We ran r2SCAN meta-GGA on Mo₂P₃ [C2/m] and found that its ε2^inter(0.5 eV) is 44, its ε2^inter(0.75 eV) is 26, its ε2^inter(1 eV) is 19, its ε2^inter(1.25 eV) is 20, its ε2^inter(1.5 eV) is 20 and its ε2^inter(2 eV) is 16.
When Ti₄Fe₃Pd [P4/mmm] is calculated with r2SCAN meta-GGA, the ε2^inter(0.5 eV) is 28, the ε2^inter(0.75 eV) is 36, the ε2^inter(1 eV) is 33, the ε2^inter(1.25 eV) is 30, the ε2^inter(1.5 eV) is 32 and the ε2^inter(2 eV) is 18.
We ran r2SCAN meta-GGA on Ir₅In₂Sn₅ [I4mm] and found that its ε2^inter(0.5 eV) is 57, its ε2^inter(0.75 eV) is 34, its ε2^inter(1 eV) is 21, its ε2^inter(1.25 eV) is 16, its ε2^inter(1.5 eV) is 18 and its ε2^inter(2 eV) is 16.
When Zr₃Ti₃CoAs₂ [P6̄2m] is calculated with r2SCAN meta-GGA, the ε2^inter(0.5 eV) is 74, the ε2^inter(0.75 eV) is 39, the ε2^inter(1 eV) is 35, the ε2^inter(1.25 eV) is 35, the ε2^inter(1.5 eV) is 26 and the ε2^inter(2 eV) is 17.
When Ca₂Pd₃AuAs₄ [P4̄m2] is calculated with r2SCAN meta-GGA, the ε2^inter(0.5 eV) is 45, the ε2^inter(0.75 eV) is 62, the ε2^inter(1 eV) is 37, the ε2^inter(1.25 eV) is 29, the ε2^inter(1.5 eV) is 21 and the ε2^inter(2 eV) is 8.5.
We ran r2SCAN meta-GGA on Y₃Mg₂RhPt₂Zn [Amm2] and found that its ε2^inter(3 eV) is 12 and its ε2^inter(5 eV) is 6.2.
When Co6Ge2P [P-62m] is calculated with r2SCAN meta-GGA, the ε2^inter(3 eV) is 15 and the ε2^inter(5 eV) is 9.0.
We ran r2SCAN meta-GGA on Au₃Zn₂Al [Cmmm] and found that its ε2^inter(3 eV) is 9.0 and its ε2^inter(5 eV) is 3.0.
We ran r2SCAN meta-GGA on CeFe₄Al₈ [I4/mmm] and found that its ε2^inter(0.5 eV) is 53, its ε2^inter(0.75 eV) is 49, its ε2^inter(1 eV) is 46, its ε2^inter(1.25 eV) is 36, its ε2^inter(1.5 eV) is 28 and its ε2^inter(2 eV) is 23.
When Sc₄Ru₂CuZn [R3̄m] is calculated with r2SCAN meta-GGA, the ε2^inter(0.5 eV) is 34, the ε2^inter(0.75 eV) is 34, the ε2^inter(1 eV) is 31, the ε2^inter(1.25 eV) is 28, the ε2^inter(1.5 eV) is 18 and the ε2^inter(2 eV) is 13.
We ran r2SCAN meta-GGA on Mg₂AgIn₂ [Amm2] and found that its ε2^inter(3 eV) is 5.8 and its ε2^inter(5 eV) is 1.4.
We ran r2SCAN meta-GGA on SrPtCuIn5 [Imm2] and found that its ε2^inter(0.5 eV) is 46, its ε2^inter(0.75 eV) is 42, its ε2^inter(1 eV) is 48, its ε2^inter(1.25 eV) is 48, its ε2^inter(1.5 eV) is 38 and its ε2^inter(2 eV) is 24.